First-principles data

Within DLPNO-CCSD(T)/CBS//B3LYP-D4 plus ωB97M-V/SMD solvation, the aqueous-phase Si-H cleavage reaction between HF and the Si(SiH$_3$)$_3$-H cluster representing silicon (2 further explicit waters, etchant at 1 mol/L, associative path) (remark: this method missed its lab check; the change with temperature is unreliable) is found to have a log10 of the Eyring rate per bond in s⁻¹ (80 °C, 1 mol/L of etchant) of -10.7.
the aqueous cleavage of the Ge-Si bond of GeH2-Si on an edge of a ten-atom cage cut from silicon and capped with H, as on a (100) face, with Si elsewhere (a cluster model of SiGe) by OH⁻ (3 further explicit waters, etchant at 1 mol/L, direct path with no adduct) was studied in r2SCAN-D4/SMD//B3LYP-D4 (remark: this method missed its lab check; the change with temperature is unreliable; ωB97M-V's barriers for Ge and SiGe are far above those from measured etch rates), where its log10 of the Eyring rate per bond in s⁻¹ (80 °C, 1 mol/L of etchant) equals -4.0.
the cleavage of the Si–Si bond in the Si cluster model Si(SiH$_3$)$_2$(OH)-SiH$_3$ by aqueous OH⁻ (no further explicit waters, etchant at 1 mol/L, associative path) was studied in r2SCAN-D4/SMD//B3LYP-D4 (remark: this method missed its lab check; the change with temperature is unreliable; with so few waters the barrier may be far off), where its log10 of the Eyring rate per bond in s⁻¹ (80 °C, 1 mol/L of etchant) equals 3.0.
the aqueous cleavage of the Ge-Ge bond of Ge(GeH3)2(OH)-GeH3 (a cluster model of germanium) by acid hydrolysis with H3O⁺ (3 further explicit waters, etchant at 1 mol/L, direct path with no adduct) was studied in ωB97M-V/C-PCM//B3LYP-D4 (remark: this method missed its lab check; the change with temperature is unreliable; probably too high, as the hydronium must stay beside the bond; ωB97M-V's barriers for Ge and SiGe are far above those from measured etch rates), where its log10 of the Eyring rate per bond in s⁻¹ (80 °C, 1 mol/L of etchant) equals -16.1 and its log10 of the Eyring rate per bond in s⁻¹ (160 °C, 1 mol/L of etchant) equals -12.6.
B-N bond hydrolysis of B(OH)$_2$-NHBH$_2$ (BN cluster model) in water (3 further explicit waters, in pure water, associative path) was studied in DLPNO-CCSD(T)/CBS//B3LYP-D4 plus ωB97M-V/SMD solvation (remark: this method missed its lab check; a lower path may exist), where its log10 of the Eyring rate per bond in s⁻¹ (25 °C, in pure water) equals -6.2.
the aqueous cleavage of the Ge-O bond of GeF3-OSiH3 (a cluster model of SiGe's oxide) by HF with H3O⁺ (3 further explicit waters, etchant at 1 mol/L, its parts already together, associative path) was studied in r2SCAN-D4/SMD//B3LYP-D4 (remark: this method missed its lab check; the change with temperature is unreliable; the vibrations don't confirm a saddle), where its log10 of the Eyring rate per bond in s⁻¹ (80 °C, 1 mol/L of preassociated etchant) equals 6.9.
Within LC-ωPBE-D3(BJ)/SMD//B3LYP-D4, the aqueous cleavage of the Hf-O bond of Hf(OH)3-OY(OH)2(H2O) (a cluster model of doped or mixed HfO2) by H2O2 (keeping its O-O bond) (3 further explicit waters, etchant at 1 mol/L, a path on which the metal first binds the new group) (remark: this method missed its lab check; the change with temperature is unreliable; the metal has fewer neighbors than in many solids, so may react far more easily than its film; the metal may hold too few waters; ωB97M-V's barriers on metals are below measured ones; forms with a further bridge, which can be much lower, were left out) is found to have a log10 of the Eyring rate per bond in s⁻¹ (80 °C, 1 mol/L of etchant) of 3.8.
aqueous H$_2$O$_2$ oxidation of Si–H in Si(OSiH$_3$)(SiH$_3$)$_2$-H with HCl present, a native-oxide-on-silicon cluster model (3 further explicit waters, etchant at 1 mol/L, its parts already together, multistep oxidation) was studied in r2SCAN-D4/SMD//B3LYP-D4 (remark: this method missed its lab check; the change with temperature is unreliable), where its log10 of the Eyring rate per bond in s⁻¹ (80 °C, 1 mol/L of preassociated etchant) equals -2.9.